Simulation summary

Q: What does a mean-field microkinetic model on optB88-vdW//rev-vdW-DF2 (worse than guessing on published processes) give for thermal atomic layer deposition of Ir on Ir(111) from IrCl(CO)3 and SiH4, with IrCl(CO)3 dosed first (doses: 10 Pa for 2 s then 100 Pa for 10 s, with 5 s purges) (remark: this model missed its lab check; the model has no sink for the precursor's carbon, so any that stays limits growth; some by-products' volatility is assumed; unlimited, CVD-like growth from an endless supply of gas; growth counts as unlimited only by its amount, and may be saturated)?
A: The net Ir deposition per ALD cycle at 200 °C is 49 atoms/nm².